First-principles data

Compound	Symmetry	System	Theory	Remark	Result
CaFCl	P3m1	-	rVV10	-	hole mass (harmonic mean over directions) 2.213 m_e
ordered LuTa₀.₅Nb₀.₅O₄	P2	-	DFT (PBE)	-	hole mass (harmonic mean over directions) 1.774 m_e
InGaSSe	P3m1	sheet, 3 layers	DFT-LDA	-	hole mass (harmonic mean over directions) 2.039 m_e
W2S3Se	Pm	sheet, 1 layer	rev-vdW-DF2	-	hole mass (harmonic mean over directions) 0.438 m_e
LiBiCl₄	C2/m	-	PBE+D3(BJ)	doubtful	hole mass (harmonic mean over directions) 1.808 m_e
Sc3BiO4Se2	Amm2	-	DFT (PBE)	-	hole mass (harmonic mean over directions) 0.726 m_e; highest zone-centre vibration of the computed cell 627.4 cm⁻¹
ScGaIn₂O₆	R3	-	SCAN	-	hole mass (harmonic mean over directions) 2.027 m_e
Sb₂Se₃	Pnma	-	r²SCAN+D3(BJ)	-	hole mass (harmonic mean over directions) 0.425 m_e